| compound | symmetry | case | theory | result |
|---|---|---|---|---|
| TaWMo4 | Cmmm | - | OFR2 | DOS within ~0.2 eV of E_F 0.480 states/eV per atom |
| SrAu4ZnIn | I-4m2 | - | r2SCAN | DOS within ~0.2 eV of E_F 0.358 states/eV per atom |
| Mg4AuCu | I422 | - | r²SCAN+SOC | DOS within ~0.2 eV of E_F 0.327 states/eV per atom |
| dititanium nitride (Ti2N) | P-3m1 | - | HSE06 | DOS within ~0.2 eV of E_F 0.689 states/eV per atom; Fermi velocity averaged over the Fermi surface 3.045 10⁵ m/s |
| CuZn2Al | Pmm2 | - | HSE06 | DOS within ~0.2 eV of E_F 0.203 states/eV per atom; Fermi velocity averaged over the Fermi surface 9.960 10⁵ m/s |
| Mg2Y3Ag | P4/mmm | - | WC | DOS within ~0.2 eV of E_F 1.068 states/eV per atom |
| TaWGeSi3 | P4mm | +1.6% biaxial strain parallel to (100), zero out-of-plane strain | AM05 | DOS within ~0.2 eV of E_F 0.243 states/eV per atom |
| Zr4AgZn | P4/mmm | cell parameters taken from Ti4AgZn | TPSS | DOS within ~0.2 eV of E_F 0.716 states/eV per atom |